First-principles data

According to HSE06, a (010)-oriented surface of Si2CGe (space group Cm) (8.3 Å film) (remark: doubtful: this k-mesh is coarse for a metal) has a VBM depth below vacuum of 4.97 eV.
At the LDA level, a (100)-oriented surface of LiAuS2 (space group C2/m) (13.4 Å film) shows a VBM depth below vacuum of 6.15 eV.
At the LDA level, an ultrathin sheet of ordered W0.5Mo0.5S1.5Se0.5 (space group Pmc2_1) (3 layers) (remark: doubtful) shows a VBM depth below vacuum of 5.89 eV.
According to r2SCAN+D3(BJ), a (100)-oriented surface of BaZnO2 (space group Pna2_1) (9.5 Å film) has a VBM depth below vacuum of 2.62 eV.